DFT results

- Al3As2Sb (space group P3m1), -1% biaxial strain in the (0001) plane: r2SCAN meta-GGA mh* (harmonic average over directions) 0.298 m₀, energy relative to the unstrained structure 2.449 meV/atom, direction-averaged in-plane stress σip (positive for tension) -1.587 GPa
- PbCd2S3 (space group Cc), Cc order: mBJ (remark: doubtful) mh* (harmonic average over directions) 1.326 m₀